formula, space group, system, theory, remark, result, experiment
HfZrW3Ti3Si8, Pmm2, -, WC, -, density of states within about 0.4 eV of the Fermi level 0.548 states/eV per atom, -
ordered PtTe1.25S0.75, P3m1, -, r²SCAN+D3(BJ), -, density of states within about 0.4 eV of the Fermi level 0.294 states/eV per atom; energy of mixing from PtS2 and PtTe2 in the P-3m1 structure 54.21 meV/atom, -
fcc Ag, -, "substitutional gold dopant, with 3.7% gold", PW91, -, density of states within about 0.4 eV of the Fermi level 0.311 states/eV per atom, -
Co2HfSi2, I4/mmm, -, revPBE, -, density of states within about 0.4 eV of the Fermi level 0.594 states/eV per atom, -
Cu6SeS5, P3m1, "neutral vacant copper site (site 1 of 6), 36-atom supercell", DFT-r2SCAN, -, density of states within about 0.4 eV of the Fermi level 0.371 states/eV per atom, -
Pb4C3Ge, P-43m, -, DFT-r2SCAN, -, density of states within about 0.4 eV of the Fermi level 0.190 states/eV per atom, -
NbW3Se8, P-6m2, -, optB88-vdW, -, density of states within about 0.4 eV of the Fermi level 0.236 states/eV per atom, -
TaMoSe3Te, P3m1, -, rSCAN, doubtful, density of states within about 0.4 eV of the Fermi level 0.407 states/eV per atom, -
LiRh2Si2, P4/mbm, "antimony-on-silicon substitution, 1 out of 12", r²SCAN+SOC, -, density of states within about 0.4 eV of the Fermi level 0.263 states/eV per atom, -
alpha-Ta, -, -, DFT-PBEsol, -, density of states within about 0.4 eV of the Fermi level 1.283 states/eV per atom, -
Li2RhPtGa4, R-3m, "palladium-on-rhodium substitution, +2% biaxial strain in the (0001) plane (cubic {111}), 14.3% Pd substitution", rev-vdW-DF2, -, density of states within about 0.4 eV of the Fermi level 0.326 states/eV per atom, -
TaW2MoS8, P1, -, PBE+D3(BJ), doubtful, density of states within about 0.4 eV of the Fermi level 0.242 states/eV per atom, -
HfAl2, Fd-3m, -, LDA+SOC, -, density of states within about 0.4 eV of the Fermi level 0.377 states/eV per atom, -
HfZr2Ti3N6, C2/m, -, DFT-PBEsol, -, density of states within about 0.4 eV of the Fermi level 0.377 states/eV per atom, -
MoVS4, P-6m2, "iron-on-vanadium substitution, 1 out of 4", DFT (LDA), -, density of states within about 0.4 eV of the Fermi level 0.180 states/eV per atom; net spin moment of the cell 0.000 μB; largest spin moment on one atom 0.000 μB, -
Ni, I4/mmm, "Zn substituting for Ni, under +1.5% of biaxial strain in the (001) plane, 12.5% Zn", LDA (VWN), -, density of states within about 0.4 eV of the Fermi level 1.398 states/eV per atom; spin polarisation near the Fermi level -43.82 %; net spin moment of the cell 3.091 μB; largest spin moment on one atom 0.492 μB, -
LiMg7, P-6m2, "zirconium-on-lithium substitution, with 25% zirconium", DFT-r2SCAN, -, density of states within about 0.4 eV of the Fermi level 0.413 states/eV per atom, -
L12 Ni3Fe, -, -, DFT-PBE, -, density of states within about 0.4 eV of the Fermi level 0.876 states/eV per atom; spin polarisation near the Fermi level -59.61 %; largest spin moment on one atom 2.912 μB, "ordered moment = 2.97 μB (Cu3Au type (L1_2), for Fe, 298 K, neutron diffraction and magnetization)"
Al2Ir, P4/mmm, "silver-on-iridium substitution, 1 out of 8", DFT-PBE, -, density of states within about 0.4 eV of the Fermi level 0.369 states/eV per atom, -
ordered Ta0.5Nb0.5P, Cm, "neutral vacant phosphorus site (site 2 of 6), 36-atom supercell", r²SCAN+rVV10, -, density of states within about 0.4 eV of the Fermi level 0.281 states/eV per atom, -
AuZnPt4, Pm, -, DFT-PBE, -, density of states within about 0.4 eV of the Fermi level 0.722 states/eV per atom, -
MoAl5, P-1, "germanium-on-aluminum substitution (next to 9 Al and 3 Mo), 1 out of 30", r²SCAN+D3(BJ)-ATM, -, density of states within about 0.4 eV of the Fermi level 0.262 states/eV per atom, -
SnGe2, P3m1, -, DFT-PBE, -, density of states within about 0.4 eV of the Fermi level 0.096 states/eV per atom, -
Hf2Ta3NbN6, P-6m2, "tungsten-on-niobium substitution, 1 out of 4", DFT-PBEsol, -, density of states within about 0.4 eV of the Fermi level 0.272 states/eV per atom, -
Ta8BC3, P422, -, DFT-r2SCAN, -, density of states within about 0.4 eV of the Fermi level 0.408 states/eV per atom; energy of mixing from Ta2B and Ta2C in the I4/mcm structure -2.642 meV/atom, -
Hf2Zr3NbN6, P2/m, "neutral O interstitial, 24-atom cell", DFT-PBE, -, density of states within about 0.4 eV of the Fermi level 0.278 states/eV per atom, -
BaIrAgIn2, I4mm, -, DFT-PBEsol, -, density of states within about 0.4 eV of the Fermi level 0.606 states/eV per atom, -
Mg2AgAu, P4/mmm, -, vdW-DF-cx, -, density of states within about 0.4 eV of the Fermi level 0.288 states/eV per atom, -
HfSnSe4, I4_1/a, -, DFT-PBE, doubtful, density of states within about 0.4 eV of the Fermi level 0.266 states/eV per atom, -
θ-TaN, P-6m2, "neutral nitrogen interstitial, 36-atom supercell", DFT-PBEsol, -, density of states within about 0.4 eV of the Fermi level 0.135 states/eV per atom, -
ordered Ta0.5Nb0.5N, Pm, -, DFT-PBE, -, density of states within about 0.4 eV of the Fermi level 0.130 states/eV per atom, -
B20 PtAl, -, "tin-on-aluminum substitution, 1 out of 16", DFT-PBE, -, density of states within about 0.4 eV of the Fermi level 0.138 states/eV per atom, -